monoclinic HfO₂, complex formed by C on the O site and F on the O site, charge +2, spin 1/2, on the O site with 3 Hf at a mean 2.08 Å and the O site with 3 Hf at a mean 2.08 Å, about C1 symmetry, nucleus: Hf with 5 O at 2.09 to 2.16 Å, 1 C at 2.20 Å and 1 F at 2.25 Å, 2.2 Å from the atom with the most spin | r2SCAN on HSE06 geometries (remark: the isotropic part lacks core polarization) | isotropic hyperfine coupling constant of ¹⁷⁷Hf: -1.75 MHz | ¹⁷⁷Hf anisotropic hyperfine parameter b (A∥ = a + 2b): 4.07 MHz